First-principles data

When Hf5N5SO in Cm, #8 is calculated with DFT (r2SCAN), the formation energy is -2.1 eV per atom.